Calculated properties

alpha-tellurium dioxide (P4_12_12, #92), Mn at an interstitial site (Mn(i)); HSE (remark: this charge state isn't settled); d_min(Mn–O), q = +4: 1.75 Å; d_min(Mn–O), q = +3: 1.84 Å; d_min(Mn–O), q = +2: 2.03 Å; d_min(Mn–O), q = -1: 1.84 Å; d_min(Mn–O), q = -2: 1.96 Å